Calculated properties

* Ni_4/β-Si3N4(10-10) with surface NH2 and NH densities of 4.5 and 4.5 nm⁻², respectively, minimum-energy configuration found, non-reacted with the surface: PBEsol (remark: the same calculation in r2SCAN+rVV10 missed its lab check; an atom lies within the surface) excess energy per atom relative to the bulk metal 2.09 eV, cluster binding energy per atom with respect to atoms in vacuum (> 0 if bound) 3.37 eV